DFT results

Fe4Ta3TiSb4 (space group P-43m, no. 215) | r2SCAN | net spin moment 0.00 μB per atom
V2WC2 (space group P63mc) | r2SCAN | net spin moment 0.00 μB per atom
CuSrSF (space group P4/nmm, no. 129) | r2SCAN | net spin moment 0.00 μB per atom
Os3TiZrSc (space group Amm2, no. 38) | r2SCAN | net spin moment 0.00 μB per atom